Computed values

At the B3LYP-D4/C-PCM with 12 explicit outer waters level, the aqueous species CrO2(O2)(OH)⁻ (roughly trigonal bipyramidal, singlet, ligand bound by 2 O; ligand, in any protonation state: peroxide) shows a mean length of the bonds between Cr and ligand O of 1.839 angstrom, an average Cr–O(oxo) bond length of 1.591 angstrom, a ⟨r(Cr–OOH)⟩ of 1.809 angstrom, a number of solute–outer water hydrogen bonds with the solute as donor of 1 and a no. of H-bonds accepted from outer H₂O of 5.